FeNaS3 (space group R-3, no. 148), (0001)-plane biaxial strain: +2%
functional: PET-MAD-S 1.6 (machine-learned potential)
remark: doubtful: it relaxed to a cell whose proportions differ from the given one's by over 8%
volume per atom: 18.8 A^3/atom

PtZr3Se8 (space group P-3m1, no. 164), under 1.5 GPa
functional: r2SCAN+D3(BJ)
volume per atom: 23.4 A^3/atom

Sn2PbSi (space group P-6m2), -1% uniaxial strain along [0001]
functional: r2SCAN+SOC
volume per atom: 32.2 A^3/atom

SbI3Br2Cl6 (space group P-1, no. 2), under 4.5 GPa
functional: HSE06+D3(BJ)
volume per atom: 25.6 A^3/atom

CsCN (space group Pmmn, no. 59)
functional: PBEsol
volume per atom: 30.2 A^3/atom

ordered In0.5Al0.5Se (space group P-1, no. 2)
functional: HSE06
volume per atom: 28.8 A^3/atom

RaSrBr4 (space group R-3m), +3% biaxial strain in the (0001) plane
functional: PET-MAD-S 1.6+D3(BJ) (machine-learned potential)
volume per atom: 37.4 A^3/atom

NbTiGe (space group P4/nmm, no. 129)
functional: MS2
volume per atom: 16.1 A^3/atom

GaNiAs (space group P4/nmm, no. 129)
functional: SevenNet-l3i5 (machine-learned potential)
volume per atom: 15.4 A^3/atom

HfNbCN (space group P-6m2)
functional: PBEsol
volume per atom: 11.2 A^3/atom

Ga2SbBi (space group I-42d, no. 122)
functional: SevenNet-l3i5 (machine-learned potential)
volume per atom: 31.8 A^3/atom

ordered Ga0.75Al0.25P0.5As0.5 (space group P3m1, no. 156), +0.8% uniaxial strain parallel to [1-100]
functional: MACE-MPA-0 (machine-learned potential)
volume per atom: 22.3 A^3/atom

Si2CN4 (space group Aea2, no. 41), (001)-plane biaxial strain: +1%
functional: GFN1-xTB (tight binding)
volume per atom: 14.5 A^3/atom

Ca3MgO4 (space group Cmmm, no. 65)
functional: rigid-ion Morse (force field)
volume per atom: 12.7 A^3/atom

YLa2Mg (space group P4mm, no. 99)
functional: LDA
volume per atom: 29.4 A^3/atom

CsRbO (space group F-43m, no. 216)
functional: HSE06
volume per atom: 28.6 A^3/atom